{"formula": "wurtzite AlN", "sg": "P63mc", "case": "Ca on Al's site next to Ti on Al's site, charge -1, spin 1/2, about Cs symmetry, nucleus: Al with 4 N at 1.84 to 1.90 Å, 3.16 Å from the atom with the most spin, mean of 2 alike", "xc": "PBEsol on HSE06 geometries", "remark": "the isotropic part lacks core polarization", "isotropic component of the aluminum-27 hyperfine interaction [MHz]": 8.92, "²⁷Al anisotropic hyperfine constant b (A∥ = a + 2b) [MHz]": 1.00}
{"formula": "α-Al2O3", "sg": "R-3c", "case": "C on O's site next to C on O's site, charge -1, spin 1/2, about C1 symmetry, nucleus: Al with 3 O at 1.79 to 1.84 Å and 2 C at 1.93 to 1.95 Å, 1.95 Å from the atom with the most spin", "xc": "PBEsol on HSE06 geometries", "remark": "the isotropic part lacks core polarization", "isotropic component of the aluminum-27 hyperfine interaction [MHz]": 22.5, "²⁷Al anisotropic hyperfine constant b (A∥ = a + 2b) [MHz]": 14.5}